First-principles data

Ru2ScTi (100) [Fm-3m, No. 225], terminated by a half layer of Ru over ScTi by r2SCAN meta-GGA => outer atoms move out from slab middle (Ru) -0.27 Å
Sc2VO4(AsO4) [I-4m2], (100) surface, ending in 2 O over Sc2VO4As by r2SCAN meta-GGA => outer atoms move out from slab middle (O) -0.04 Å
double perovskite Cs2F6InNa (110), terminated by 2 F over Cs2NaInF2 by r2SCAN meta-GGA => outer atoms move out from slab middle (F) -0.16 Å
B2Fe5Ga2 (110) [Cmce, No. 64], terminated by a half layer of Fe over Fe and B by r2SCAN meta-GGA => outer atoms move out from slab middle (Fe) 0.02 Å
α-zinc pyrovanadate (111), terminated by O over O, O and ZnV2O by r2SCAN meta-GGA => outer atoms move out from slab middle (O) -0.18 Å
InNbRu2 (111) [Fm-3m, No. 225], terminated by a half layer of In over Ru by r2SCAN meta-GGA => outer atoms move out from slab middle (In) 0.06 Å
Bi2SnZn (001) [I-42d, No. 122], terminated by a half layer of Bi over ZnSn by r²SCAN+rVV10 => outer atoms move out from slab middle (Bi) 0.12 Å
BaGe2LaZn2 (10-10) [P-3m1, No. 164], terminated by ZnGe over BaLa by r2SCAN meta-GGA => outer atoms move out from slab middle (Zn) 0.22 Å, outer atoms move out from slab middle (Ge) -0.15 Å